First-principles data

We ran r²SCAN+rVV10 on an O vacancy near the interface of amorphous HfO2 on amorphous SiO2 (0.3 Å into the amorphous HfO2 from interface 1, total charge 0, reaction: the O vacancy + H2 → 2 H on its cations) (remark: one path at one site in one model; the H2 is bound to the site; not checked against measurements) and found that its reverse barrier is 1.37 eV.
We ran r²SCAN + T-matrix and Boltzmann transport on O at an interstitial site (O_i) in wurtzite aluminum nitride (neutral defects, 1 × 10²⁰ cm⁻³, 300 K, RTA) (remark: this method missed its lab check) and found that its phonon frequency (below which 50% of the heat is carried) is 3.6 THz and its phonon mean free path (below which 50% of the heat is carried) is 490 nm.
When the gas-phase reaction Sr(OiPr)2 → Sr(OH)(OiPr) + propene is calculated with ωB97M(2)//PBE0-D3(BJ) (remark: not checked against measurements), the activation enthalpy at 298 K (one step) is 258.1 kJ/mol.
We ran CCSD(T)//ωB97X-D3(BJ) on gaseous PO2(OH) (name: hydroxodioxophosphorus) (remark: not checked against measurements) and found that its vertical ionization energy is 12.56 eV, its adiabatic ionization energy is 12.05 eV, its vertical electron affinity is 0.36 eV, its adiabatic electron affinity is 1.33 eV and its anion vertical detachment energy is 2.59 eV.
When initially bare monoclinic HfO2(-111), after adsorbing 1.5 HF per nm² (1.31 nm² cell) is calculated with r²SCAN+rVV10, the mean Bader charge before the modification (surface Hf bonded to 1 F of the added atoms) is 2.69 e, the mean Bader charge after the modification (surface Hf bonded to 1 F of the added atoms) is 2.74 e, the mean length of the intact back bonds to O before the modification (surface Hf bonded to 1 F of the added atoms) is 2.098 Å and the mean length of the intact back bonds to O after the modification (surface Hf bonded to 1 F of the added atoms) is 2.166 Å.
When an O atom (bonded to 2 In and 1 Ga; to 2 In, 1 Ga and 1 Zn without the defect; 3.32 Å from the defect) at interstitial H (charge -1; as a hydroxyl; nearest metals Ga at 2.3 Å, In at 2.4 Å, Ga at 2.4 Å, Ga at 2.6 Å and In at 3.0 Å) in amorphous-phase InGaZnO4 is calculated with HSE06 on r²SCAN geometries (remark: such values missed their lab check; a learned potential made the glass; metals trap two of the electrons, and in HSE06 such forms are almost never as stable as charge +1; includes a lasting rearrangement of the glass), the quadrupole coupling C_Q of ¹⁷O is 4.98 MHz.
We ran ωB97M-V/SMD//B3LYP-D4 on the third intermediate in the aqueous cleavage of the Si-O bond of Si(OSiH3)F2-OSiH3 (a cluster model of SiO2) by water (helped by NH4⁺) (3 further explicit waters, etchant at 1 mol/L, associative path; at this point: adduct) and found that its Si-O Wiberg bond order (bond to the leaving group) is 0.68, its intrinsic atomic orbital charge on the central Si is 1.97 e and its intrinsic atomic orbital charge on the leaving O is -1.01 e.
When Pd at a substitutional site (Pd_Si) in diamond cubic silicon (charge +1, spin 1/2, about C3v symmetry, nucleus: Si with 3 Si at 2.34 Å and 1 Pd at 2.40 Å, with the most spin) is calculated with r²SCAN on HSE06 geometries, the net spin on the atom (in its Voronoi cell) is 0.271 electrons.
We ran HSE06 ΔSCF on r²SCAN+rVV10 geometries on a surface Si atom (bonded to 4 N; 3.5 Å below the adsorbate-free surface's top heavy atom) beside reacted HfBr4 (split into Br3Hf (on N) and Br (on Si)) on amorphous Si3N4 surface with 4.3 NH2 and 4.3 NH groups per nm² (surface coverage 0.86 nm⁻²) (remark: its lab check passed, but had no case like this; one small patch, and a learned potential made the glass; the surface is metastable, as it has a lower form; other products may be lower) and found that its core-level Si 2p3/2 binding energy (from the vacuum level of the adsorbate-free surface, calibrated to one measured line) is 105.36 eV and its core-level Si 2p3/2 binding-energy shift (relative to the substrate's own line) is 0.09 eV.
When gaseous CoCl3 (name: cobalt trichloride) is calculated with B2GP-PLYP-D3(BJ)//ωB97X-D3(BJ) (remark: not checked against measurements; not a one-electron transition, so may not be a spectrum's first strong band), the anion vertical detachment energy is 4.96 eV.
When an H atom (of a hydroxyl; nearest O at 0.987 and 1.84 Å; its O has In at 2.12 Å (which has 5 O), In at 2.28 Å (6 O), In at 2.30 Å (6 O)) at interstitial H (charge +1; as a hydroxyl; nearest metals In at 2.4 Å, Ga at 2.7 Å, In at 2.7 Å, In at 2.8 Å and In at 2.9 Å) in amorphous In-Ga mixed oxide with a molar In-to-Ga ratio of 3:1 is calculated with r2SCAN (remark: such values missed their lab check, which had only other elements; a learned potential made the glass), the quadrupole coupling C_Q of ²H is 0.231 MHz and the field-gradient asymmetry η is 0.03.
When the aqueous Ge(GeH3)2(OH)–H + F⁻ reaction (Ge–H scission, cluster model of germanium) (3 additional explicit waters, etchant concentration 1 mol/L, associative mechanism, alternative to the lowest-energy path located) is calculated with PBE0-D3(BJ)/SMD//B3LYP-D4 (remark: this method missed its lab check; rough, as a constrained structure stands in for a saddle; ωB97M-V's barriers for Ge and SiGe are far above those from measured etch rates), the Gibbs energy barrier at 25 °C (largest rise from the reactants or any minimum reached first) is 143.2 kJ/mol.
We ran PBE0-D3(BJ)//ωB97X-D3(BJ) on dissociative electron ionisation of an isolated SbHBr molecule into SbH⁺, atomic bromine and 2 outgoing electrons (remark: not checked against measurements) and found that its thermochemical threshold energy at 0 K is 11.40 eV.
We ran ωB97M-V//ωB97X-D3(BJ) on the gas-phase dissociative electron attachment e⁻ + BH2(OtBu) → BH(OtBu) + H⁻ (remark: not checked against measurements) and found that its thermochemical threshold energy at 0 K is 3.67 eV.
When the vapor-phase conversion of W(CO)5 into WH(OH)(CO)5 via H2O oxidative addition is calculated with ωB97X-D3(BJ), the O-H distance (broken bond, in the product) is 3.64 Å, the O-H Mayer bond order (broken bond, in the product) is 0.04, the W-O distance (new bond in the product) is 2.06 Å, the W-O Mayer bond order (new bond in the product) is 0.91, the W-H distance (new bond in the product) is 1.75 Å and the W-H Mayer bond order (new bond in the product) is 0.65.
We ran r²SCAN+rVV10 on the reaction O-H* + MoCl5 → O-MoCl4* + HCl at a full inhibitor layer of 3-hexyne (bound by hexyne + H* → C6H11*; 2.7 per nm²) on a-TiO2 (4.1 OH/nm²) (surface cell area 1.46 nm²) (remark: not checked against measurements; one patch of a glass that a learned potential made) and found that its reaction energy (from the separated reactants to the separated products) is -0.91 eV.
We ran r²SCAN+rVV10 on Zn-Sn co-doped wurtzite GaN with 16.7% Zn and 16.7% Sn on the cation sites (cell and ions relaxed to zero stress, single Ga32Zn8Sn8N48 SQS cell) and found that its effective coordination number of N is 3.9 and its mean bond length of N is 1.978 Å.
We ran a collision-limit estimate on r²SCAN-D4//PBE0-D3(BJ) on the gas-phase reaction Mo(OtBu)6 → Mo(OtBu)5 + OtBu (remark: not checked against measurements) and found that its log10 of an upper bound on the high-pressure rate constant in s⁻¹ (200 °C) is -3.0, its log10 of an upper bound on the high-pressure rate constant in s⁻¹ (300 °C) is 1.2 and its log10 of an upper bound on the high-pressure rate constant in s⁻¹ (400 °C) is 4.2.
We ran transition-state theory with Eckart tunneling on PBE0-D3(BJ)//ωB97X-D3(BJ) on the gas-phase reaction NH3 + Si(OH)(OSiH3)3 → H2O + Si(NH2)(OSiH3)3 (second reactant: a molecular model of a lone silanol; surface modeled: silica) (remark: not checked against measurements) and found that its log10 of the rate constant in cm³ molecule⁻¹ s⁻¹ (100 °C, high-pressure limit) is -33.3, its log10 of the rate constant in cm³ molecule⁻¹ s⁻¹ (200 °C, high-pressure limit) is -29.4, its log10 of the rate constant in cm³ molecule⁻¹ s⁻¹ (300 °C, high-pressure limit) is -26.9 and its log10 of the rate constant in cm³ molecule⁻¹ s⁻¹ (400 °C, high-pressure limit) is -25.0.
When Cd-doped GaAs (F-43m, 8.1×10²⁰ cm⁻³, 3.7% of Ga sites substituted) (neutral dopants arranged periodically, fixed undoped r2SCAN cell, without spin-orbit interaction) is calculated with LAK on r²SCAN geometries (remark: not checked against measurements), the Fermi level below the valence band edge is 0.236 eV and the Fermi level below the conduction band edge is 1.530 eV.
We ran r2SCAN on the As-Zr pair (As_Si–Zr_Si) in alpha-quartz silica (charge +1, atom: As with 4 O at 1.66 to 1.69 Å, part of the defect) and found that its Bader charge of As (ground state) is 2.81 e.
We ran LAK + Boltzmann transport with a constant mean free path on Cd3Au in P63cm (r2SCAN-relaxed structure) (remark: the same calculation in r2SCAN missed its lab check) and found that its apparent carrier density from the size of the mean Hall coefficient at 295 K is 4.86 ×10²² cm⁻³ and its Hall mobility at 295 K per nm of mean free path is 0.808 cm²/(V s).
We ran r²SCAN+rVV10 on BH3 adsorbed on bare RuAl(110) (coverage 1.00 per nm², intact) (remark: this method missed its lab check; partly dissociated, with a bond stretched by over 18%) and found that its adsorption energy (against half a free B2H6 molecule) is -1.83 eV.
When gaseous RhHCl2 (name: dichlorohydridorhodium) is calculated with binary-encounter-Bethe (BEB) theory on Hartree-Fock orbitals with an ωB97M-V threshold (remark: not checked against measurements; Hartree-Fock's electronic state may differ from DFT's; a ground state's spin is unsure), the total electron-impact ionization cross section at 100 eV is 10.6 Å², the total electron-impact ionization cross section at 200 eV is 8.49 Å², the total electron-impact ionization cross section at 500 eV is 5.05 Å² and the total electron-impact ionization cross section at 1000 eV is 3.08 Å².